{"formula": "additional ruthenium atom in an amorphous Si-rich SiN:H matrix with 13 atomic percent hydrogen", "case": "midgap Fermi level", "xc": "r²SCAN+rVV10 on r²SCAN geometries", "remark": "not checked against measurements; the glass is a bond-switching model", "lowest-energy charge state [e]": 0.00}
{"formula": "cubic gallium monoarsenide", "sg": "F4̄3m", "case": "Ga-site Si in the core of the 90° Ga-core Shockley partial, Burgers vector 1/6⟨112⟩, line along ⟨110⟩, glide plane (111), core structure: glide set, with the double-period reconstruction, one defect per 16.0 Å of line", "xc": "HSE06 on r²SCAN geometries", "remark": "not checked against measurements", "stable q (core site, EF − EV = Eg/2) [e]": 1, "lowest-formation-energy charge state in the bulk crystal, EF at midgap [e]": 1}
{"formula": "hexagonal aluminium nitride", "sg": "P6₃mc", "case": "Al-site Ga at an a+c mixed threading dislocation (TMD), b = (1/3)⟨11-23⟩, u = [0001], gliding on (11̄00), lowest-energy core of those found, linear defect density 1/(10.0 Å)", "xc": "HSE06 on r²SCAN geometries", "remark": "not checked against measurements", "stable q (core site, EF − EV = Eg/2) [e]": 0.00, "lowest-formation-energy charge state in the bulk crystal, EF at midgap [e]": 0.00, "charge transition level ε(0/-2) at the dislocation core, relative to the bulk VBM [eV]": 3.43}
{"formula": "hexagonal gallium mononitride", "sg": "P6₃mc", "case": "Ga-site Al at an a+c mixed threading dislocation (TMD), b = (1/3)⟨11-23⟩, u = [0001], gliding on (11̄00), lowest-energy core of those found, linear defect density 1/(10.4 Å)", "xc": "HSE06 on r²SCAN geometries", "remark": "not checked against measurements", "stable q (core site, EF − EV = Eg/2) [e]": 0.00, "lowest-formation-energy charge state in the bulk crystal, EF at midgap [e]": 0.00}
{"formula": "Mg_i in a-SiCN:H ([H] = 39 at.%)", "case": "midgap Fermi level", "xc": "PBEsol on r²SCAN geometries", "remark": "not checked against measurements; the glass is a bond-switching model; no lower charge was tried", "lowest-energy charge state [e]": 0.00}
{"formula": "an extra In atom in amorphous Si2N2O", "case": "Fermi level at mid-gap", "xc": "r²SCAN", "remark": "not checked against measurements; a learned potential made the glass", "lowest-energy charge state [e]": 1}
{"formula": "interstitial La impurity in carbon-doped silicon oxide (SiCOH) with 2 CH3 per 3 Si", "case": "midgap Fermi level", "xc": "PBEsol on r²SCAN geometries", "remark": "not checked against measurements; the glass is a bond-switching model; a higher charge may be more stable", "lowest-energy charge state [e]": 1}
{"formula": "an extra Ru atom in borophosphosilicate glass with three B and two P to 14 Si", "case": "Fermi level at mid-gap", "xc": "DD-PBE0 on r²SCAN geometries", "remark": "not checked against measurements; the glass is a bond-switching model", "lowest-energy charge state [e]": 1}
{"formula": "additional zinc atom in an amorphous Si-rich SiN:H matrix with 13 atomic percent hydrogen", "case": "midgap Fermi level", "xc": "DD-PBE0 on r²SCAN geometries", "remark": "not checked against measurements; the glass is a bond-switching model; no lower charge was tried", "lowest-energy charge state [e]": 0.00}
{"formula": "an extra K atom in amorphous Al2O3", "case": "Fermi level at mid-gap", "xc": "DD-PBE0 on r²SCAN geometries", "remark": "not checked against measurements; a learned potential made the glass", "lowest-energy charge state [e]": 1}
{"formula": "single interstitial Ni atom in a-Al₂O₃", "case": "midgap Fermi level", "xc": "PBEsol on r²SCAN geometries", "remark": "not checked against measurements; a learned potential made the glass", "lowest-energy charge state [e]": 1}
{"formula": "single interstitial K atom in a-LaAlO₃", "case": "midgap Fermi level", "xc": "HSE06 on r²SCAN geometries", "remark": "not checked against measurements; a learned potential made the glass", "lowest-energy charge state [e]": 1}
{"formula": "single interstitial K atom in a-InGaZnO₄", "case": "midgap Fermi level", "xc": "DD-PBE0 on r²SCAN geometries", "remark": "not checked against measurements; a learned potential made the glass", "lowest-energy charge state [e]": 1}
{"formula": "an extra Cu atom in amorphous SiO2 of low density", "case": "Fermi level at mid-gap", "xc": "r²SCAN+rVV10 on r²SCAN geometries", "remark": "not checked against measurements; the glass is a bond-switching model", "lowest-energy charge state [e]": 1}
{"formula": "hexagonal carborundum", "sg": "P6₃mc", "case": "N substituting for C at an a-type threading edge dislocation (TED), 4H form, slip vector 1/3⟨11-20⟩ on (11̄00), line sense along [0001], best core structure found by energy, defect repeat distance along the line 10.1 Å", "xc": "HSE06 on r²SCAN geometries", "remark": "not checked against measurements", "stable q (core site, EF − EV = Eg/2) [e]": -1, "lowest-formation-energy charge state in the bulk crystal, EF at midgap [e]": 1, "charge transition level ε(+1/0) at the dislocation core, relative to the bulk VBM [eV]": 1.18, "charge transition level ε(0/-1) at the dislocation core, relative to the bulk VBM [eV]": 1.52}
{"formula": "single Ca impurity atom in a bond-switched amorphous SiO₂ network at ordinary density", "case": "midgap Fermi level", "xc": "r²SCAN", "remark": "not checked against measurements; the glass is a bond-switching model", "lowest-energy charge state [e]": 2}